Simulation summary

[ωB97X-D3(BJ)] gas-phase reaction MoCl5 + Si(NH2)3 → MoCl4 + SiCl(NH2)3, second reactant: a molecular model of a K centre, which is a threefold Si with an unpaired electron; surface modeled: silicon nitride: reacting Mo-Cl bond length in reactant 1 = 2.28 Å, Mayer's bond order for the reacting molybdenum-chlorine bond in the first-listed reactant = 1.13, q(Mo) (Hirshfeld, reactant 1) = 0.65 e
[ωB97X-D3(BJ)] gas-phase reaction MoO2Cl2 + SiH3N(CH3)2 → MoO2(N(CH3)2)Cl + SiH3Cl: reacting Mo-Cl bond length in reactant 1 = 2.24 Å, Mayer's bond order for the reacting molybdenum-chlorine bond in the first-listed reactant = 1.00, q(Mo) (Hirshfeld, reactant 1) = 0.89 e, d(Si–N) of the reacting bond in the second reactant = 1.72 Å, MBO of the reacting Si–N bond in reactant 2 = 1.11, q(Si) (Hirshfeld, second reactant) = 0.34 e
[ωB97X-D3(BJ)] gas-phase ligand exchange Mo(CH2CHCH2)Cp(CO)2 + SiH2Cl2 → MoCpCl(CO)2 + SiH2ClCH2CHCH2: length of the newly formed Mo–Cl bond in the first product = 2.31 Å, Mayer bond order between the newly bonded Mo and Cl atoms in the first product = 0.99, q_Mo (Hirshfeld, product 1) = 0.41 e, Si–C internuclear separation for the new bond in the second-listed product = 1.87 Å, Si-C Mayer BO (bond formed, product 2) = 1.05, charge on the silicon centre in the second product by Hirshfeld partitioning = 0.34 e
[ωB97X-D3(BJ)] insertion reaction MoCl4 + SiCl2 → Mo(SiCl3)Cl3 in the gas phase: reacting Mo-Cl bond length in reactant 1 = 2.22 Å, Mayer's bond order for the reacting molybdenum-chlorine bond in the first-listed reactant = 1.12, q(Mo) (Hirshfeld, reactant 1) = 0.61 e
[ωB97X-D3(BJ)] the transition state of the gas-phase reaction MoCl5 + Si(NH2)4 → Mo(NH2)Cl4 + SiCl(NH2)3, doublet path; second reactant: a molecular model of an amino group; surface modeled: silicon nitride: breaking Mo–Cl bond length = 2.56 Å, Mayer bond order of the breaking Mo–Cl bond = 0.57, breaking Si–N bond length = 2.27 Å, Mayer bond order of the breaking Si–N bond = 0.37, Mo···N separation in the nascent bond = 2.03 Å, Mayer bond order of the forming Mo-N bond = 0.88
[ωB97X-D3(BJ)] the gas-phase protolysis Mo(N(CH3)2)4 + HCl → Mo(N(CH3)2)3Cl + HN(CH3)2: length of the newly formed Mo–Cl bond in the first product = 2.31 Å, Mayer bond order between the newly bonded Mo and Cl atoms in the first product = 0.95, q_Mo (Hirshfeld, product 1) = 0.60 e, H–N internuclear separation for the new bond in the second-listed product = 1.01 Å, H-N Mayer BO (bond formed, product 2) = 0.98
[ωB97X-D3(BJ)] transition state of the gas-phase reaction MoOCl4 + Si(OH)(CH3)(OSiH3)2 → MoO(OSi(CH3)(OSiH3)2)Cl3 + HCl, singlet path; second reactant: a molecular model of a silanol beside a methyl; surface modeled: a low-k organosilicate: breaking Mo–Cl bond length = 2.75 Å, Mayer bond order of the breaking Mo–Cl bond = 0.53, breaking H–O bond length = 1.22 Å, Mayer bond order of the breaking H–O bond = 0.38, Mo···O separation in the nascent bond = 2.00 Å, Mayer bond order of the forming Mo-O bond = 0.62
[ωB97X-D3(BJ)] the gas-phase ligand exchange MoO2Br2 + SiH2Cl2 → MoO2BrCl + SiH2BrCl: length of the newly formed Mo–Cl bond in the first product = 2.24 Å, Mayer bond order between the newly bonded Mo and Cl atoms in the first product = 1.00, q_Mo (Hirshfeld, product 1) = 0.86 e, Si–Br internuclear separation for the new bond in the second-listed product = 2.20 Å, Si-Br Mayer BO (bond formed, product 2) = 1.18, charge on the silicon centre in the second product by Hirshfeld partitioning = 0.33 e
[ωB97X-D3(BJ)] reactant complex of the gas-phase protolysis MoOCl4 + (CH3)2NNH2 → MoO(CH3N(CH3)NH)Cl3 + HCl, multiplicity = 1: Mo-Cl bond length (bond that breaks during the reaction) = 2.45 Å, molybdenum-chlorine bond order from Mayer analysis for the bond that the reaction breaks = 0.82, H-N bond length (bond that breaks during the reaction) = 1.02 Å, hydrogen-nitrogen bond order from Mayer analysis for the bond that the reaction breaks = 0.90, r(Mo–N) for the bond made in the reaction = 2.16 Å, MBO(Mo–N) for the bond formed during the reaction = 1.06
[ωB97X-D3(BJ)] reactant complex of the gas-phase protolysis MoOCl4 + (CH3)3CNH2 → MoO((CH3)3CNH)Cl3 + HCl, multiplicity = 1: Mo-Cl bond length (bond that breaks during the reaction) = 2.32 Å, molybdenum-chlorine bond order from Mayer analysis for the bond that the reaction breaks = 1.04, H-N bond length (bond that breaks during the reaction) = 1.02 Å, hydrogen-nitrogen bond order from Mayer analysis for the bond that the reaction breaks = 0.95, r(Mo–N) for the bond made in the reaction = 2.46 Å, MBO(Mo–N) for the bond formed during the reaction = 0.33
[ωB97X-D3(BJ)] the gas-phase protolysis MoOCl4 + HCOOH → MoO(HCOO)Cl3 + HCl: reacting Mo-Cl bond length in reactant 1 = 2.27 Å, Mayer's bond order for the reacting molybdenum-chlorine bond in the first-listed reactant = 1.09, q(Mo) (Hirshfeld, reactant 1) = 0.82 e, d(H–O) of the reacting bond in the second reactant = 0.97 Å, MBO of the reacting H–O bond in reactant 2 = 0.95
[ωB97X-V] the transition state of the gas-phase silylation MoCl4 + SiHCl3 → Mo(SiCl3)Cl3 + HCl, triplet path: breaking Mo–Cl bond length = 2.51 Å, Mayer bond order of the breaking Mo–Cl bond = 0.69, breaking H–Si bond length = 1.81 Å, Mayer bond order of the breaking H–Si bond = 0.27, Mo···Si separation in the nascent bond = 2.73 Å, Mayer bond order of the forming Mo-Si bond = 0.63
[ωB97X-D3(BJ)] gas-phase ligand exchange Mo(CH2CHCH2)Cp(CO)2 + AlCl3 → MoCpCl(CO)2 + Al(CH2CHCH2)Cl2: length of the newly formed Mo–Cl bond in the first product = 2.31 Å, Mayer bond order between the newly bonded Mo and Cl atoms in the first product = 0.99, q_Mo (Hirshfeld, product 1) = 0.41 e, Al–C internuclear separation for the new bond in the second-listed product = 1.94 Å, Al-C Mayer BO (bond formed, product 2) = 1.52, charge on the aluminum centre in the second product by Hirshfeld partitioning = 0.48 e
[ωB97X-D3(BJ)] product-side complex on the gas-phase ligand-exchange pathway from MoCl5 + Al(CH3)3 to Mo(CH3)Cl4 + Al(CH3)2Cl, spin doublet: Mo-Cl bond length (bond that breaks during the reaction) = 2.59 Å, molybdenum-chlorine bond order from Mayer analysis for the bond that the reaction breaks = 0.57, Al-C bond length (bond that breaks during the reaction) = 3.58 Å, aluminum-carbon bond order from Mayer analysis for the bond that the reaction breaks = 0.00, r(Mo–C) for the bond made in the reaction = 2.12 Å, MBO(Mo–C) for the bond formed during the reaction = 1.11
[ωB97X-D3(BJ)] reactant complex of the gas-phase ligand exchange MoCp2Cl2 + AlH3 → MoHCp2Cl + AlH2Cl, multiplicity = 1: Mo-Cl bond length (bond that breaks during the reaction) = 2.48 Å, molybdenum-chlorine bond order from Mayer analysis for the bond that the reaction breaks = 0.71, Al-H bond length (bond that breaks during the reaction) = 1.61 Å, aluminum-hydrogen bond order from Mayer analysis for the bond that the reaction breaks = 0.90, r(Mo–H) for the bond made in the reaction = 3.71 Å, MBO(Mo–H) for the bond formed during the reaction = 0.00
[ωB97X-D3(BJ)] intermediate in the gas-phase ligand metathesis MoCl5 + AlI3 → MoCl4I + AlClI2, doublet, with both the old and the new bonds: Mo-Cl bond length (bond that breaks during the reaction) = 2.56 Å, molybdenum-chlorine bond order from Mayer analysis for the bond that the reaction breaks = 0.57, Al-I bond length (bond that breaks during the reaction) = 2.59 Å, aluminum-iodine bond order from Mayer analysis for the bond that the reaction breaks = 0.71, r(Mo–I) for the bond made in the reaction = 2.83 Å, MBO(Mo–I) for the bond formed during the reaction = 0.72